DFT results

Formula & Symmetry & Case & Functional & Remark & Electron affinity [eV] \\
\hline
orthorhombic VSnS₄ & Pmn2₁, orthorhombic & atomically thin sheet, 2L & r2SCAN+D3(BJ) & doubtful: the cells may differ in a second way, such as a distortion that only some of them made, so their differences needn't come from the stated change & 6.3 \\
LaPTe & - & (010) film, about 8 Å thick (on the ordered crystal's own axes), with S for the outermost Te & SCAN+rVV10 & - & 3.8 \\
Li4OBr2 & I4/mmm & (100) surface, 7.8 Å film & HSE12s & - & 1.5 \\
orthorhombic SrCaZnP₂ & Cmc2₁, orthorhombic & (100) slab, 8.2 Å thick layer & r2SCAN & - & 2.5 \\
monoclinic BaCuCoF₆ & C2, monoclinic & (100) slab, 5.6 Å thick layer & HISS & - & 3.7 \\
tetragonal CaAl₂Te₄ & P4/nbm, tetragonal & (100) slab, 4.0 Å thick layer & GAM & - & 3.5 \\
rhombohedral InSbGeTe₄ & R3m, rhombohedral & atomically thin sheet, 1-layer slab & r2SCAN & doubtful & 4.9 \\
monoclinic CaAlSiN₃ & P2₁, monoclinic & (100) slab, 4.9 Å thick layer & HSE06 & - & 1.1 \\
SnGe3 & Cmcm & (001) surface, 6.3 Å film, hydrogen-capped & PBEsol & - & 3.6 \\
HoPO₄ & - & (110)-oriented slab, slab thickness of about 10 Å & PBEsol & - & 6.0 \\
monoclinic InAlPAs & Cm, monoclinic & (010) slab, 4.1 Å thick layer & PBEsol & - & 3.8 \\
cubic Zr₃Al₂O & P4₁32, cubic & (001) slab, 5.5 Å thick layer & HSE06 & doubtful: this k-mesh is coarse for a metal & 3.3 \\
tetragonal Li₂AgAsS₄ & I4̄2m, tetragonal & (100) slab, 5.5 Å thick layer & r2SCAN+rVV10 & - & 3.9 \\
Na2ZrSe3 & C2/m & (010) surface, 6.0 Å film & vdW-DF-cx & - & 4.6 \\
orthorhombic Ca₂CdSb₂ & Cmc2₁, orthorhombic & (100) slab, 9.2 Å thick layer & LDA & - & 3.6 \\
monoclinic Rb₂CdZn₂S₄ & C2/m, monoclinic & (010) slab, 7.7 Å thick layer & GAM & - & 3.1 \\